crystal & space group & case & functional & remark & result & expt. \\
\hline
RuNi₃Al₄ & P4/mmm & (110) surface, 6.2 Å slab & r2SCAN & - & mean nearest-neighbour (NN) spacing 2.454 Å; film thickness (nucleus to nucleus) 4.273 Å; shortest interatomic distance d_min 2.355 Å & - \\
Sc3Mn2PdGe3 & Amm2 & - & r2SCAN & not the ground state & density of electronic states g(E) within roughly 0.4 eV on either side of the Fermi level 0.498 states/eV per atom; DOS spin polarization near EF -14.31 %; largest local magnetic moment (spin contribution) 3.797 Bohr magnetons & - \\
IrN2 & P21/c & (001) surface, 4.6 Å film & r2SCAN & doubtful & specific surface energy 0.6 J/m2 & - \\
In₄Al₃P₅Sb₂ & Cm & - & GW (G₀W₀@HSE06) & - & theoretical widest band gap in the vicinity of the Fermi level 1.369 eV; theoretical electronic gap between occupied and empty levels 1.369 eV & - \\
Sc₄Cu₄PO₇ & P-3m1 & widely separated impurity pair & WC & doubtful: the moment doesn't fit the electron count, so bands are partly filled on this k-mesh & total magnetic moment per cell 1.636 Bohr magnetons; largest local magnetic moment (spin contribution) 0.423 Bohr magnetons & - \\
NbSe₂I₂ & - & Vac_Se⁰ (site 1 of 2) in a sheet, 30-atom host supercell, chemical potentials taken from the elemental phases & PBEsol & - & ΔEf 0.6 eV & - \\
MgNi5 & Cmmm & - & EAM (force field) & without LO-TO splitting & highest phonon wavenumber at q = 0 (without LO–TO splitting) 393 cm-1 & - \\
InGa₂BP₄ & Amm2 & - & HSE06 & - & mean atomic volume 19 Å³ per atom & - \\
GaAl₄PAs₄ & Cm & (010) surface, 4.0 Å slab & r2SCAN & - & valence band maximum below the vacuum level 5.9 eV & - \\
VTiTaC₃ & P3m1 & Va_Ti⁰, 24-site supercell & LDA & - & density of electronic states g(E) within roughly 0.4 eV on either side of the Fermi level 0.352 states/eV per atom & - \\
ilmenite cadmium metastannate & - & - & M06-SX & - & theoretical widest band gap in the vicinity of the Fermi level 3.240 eV; theoretical electronic gap between occupied and empty levels 3.240 eV & band gap = 3.07 eV (ilmenite) \\
ordered BaGa₀.₅Al₀.₅ & R3m & Cd_Ga, 1 out of 7 & HSE06 & - & density of electronic states g(E) within roughly 0.4 eV on either side of the Fermi level 0.679 states/eV per atom & - \\
Rh₆NiAl₅ & Cmmm & (010) surface, 18.8 Å slab & LDA & - & work function 5.0 eV & - \\
Mo₂N₃ & Cm & (010) surface, 17.1 Å slab & r2SCAN & - & mean nearest-neighbour (NN) spacing 2.011 Å; film thickness (nucleus to nucleus) 15.73 Å; shortest interatomic distance d_min 1.887 Å & - \\
ZrTiNi₂Ge₂ & R3m & (11-20) surface, 8.1 Å slab & LDA & doubtful: it includes the strain energy of another functional's geometry & specific surface energy 2.4 J/m2 & - \\
SrPb4Se4S & Immm & - & LDA & doubtful: it includes the strain energy of another functional's geometry & ΔEf -0.9 eV atom⁻¹ & - \\